{"formula": "beta-gallium(III) selenide", "sg": "Cc", "case": "(010) surface plane, 17.5 Å thin film", "xc": "DFT (PBE)", "remark": "doubtful: it includes the strain energy of another functional's geometry", "surface energy [J/m²]": 0.3}
{"formula": "CaMg2As2", "sg": "P-3m1", "xc": "r2SCAN meta-GGA", "calculated widest gap near the Fermi level [eV]": 1.668, "calculated gap between filled and empty levels [eV]": 1.668}
{"formula": "scandium aluminate", "sg": "R3c", "case": "(11-20) surface plane, 5.1 Å thin film", "xc": "r2SCAN meta-GGA", "calculated smallest direct gap [eV]": 4.110}
{"formula": "ordered InTe0.5Se0.5", "sg": "P1", "case": "neutral Te vacancy (VTe) (site 2 of 4), 32-atom host supercell", "xc": "PBE0@PBE", "calculated widest gap near the Fermi level [eV]": 1.554, "calculated gap between filled and empty levels [eV]": 1.554}
{"formula": "In5PAsSb3", "sg": "R3m", "case": "(11-20) surface, 4.5 Å film", "xc": "PBEsol+D3(BJ)", "ionization energy [eV]": 4.9}
{"formula": "CaNi2Si", "sg": "P63/mmc", "case": "(10-10) surface, 6.8 Å film", "xc": "DFT-LDA", "work function [eV]": 3.7}
{"formula": "GeSeS", "sg": "Cc", "xc": "DFT (PBEsol)", "electron effective mass [electron masses]": 0.36}
{"formula": "TiMn2 Laves phase", "xc": "DFT (PBEsol)", "density of states within about 0.4 eV of the Fermi level [states/eV per atom]": 1.281}